First-principles data

When orthorhombic GaAl2As3 [No. 44] (uniaxial [100] strain of -3.6%) is calculated with optB88-vdW, the theoretical smallest direct gap is 1.247 eV.
When rutile TiO2 [P42/mnm] (+1.5% biaxial strain in the (001) plane) is calculated with MACE-MPA-0+D3(BJ) (machine-learned potential), the energy relative to the unstrained cell is 4.970 meV/atom and the mean in-plane stress, positive in tension is 4.967 GPa.
When trigonal VSi5C6 [No. 156] (AFM, alternating (0001) planes) is calculated with DFT (PBEsol), the theoretical band gap is 0.0 eV.
When GaSb [P4/mmm] (at 3 GPa) is calculated with DFT (PBEsol), the density of states within about 0.2 eV of the Fermi level is 0.454 states/eV per atom.